* Cu₂O (copper(I) oxide) [No. 227]: HSE06 theoretical band gap 2.6 eV [lab value: Cu2O (phase not stated): band gap 2.1 eV (298 K, from conductivity slope or optical absorption edge, not stated which)]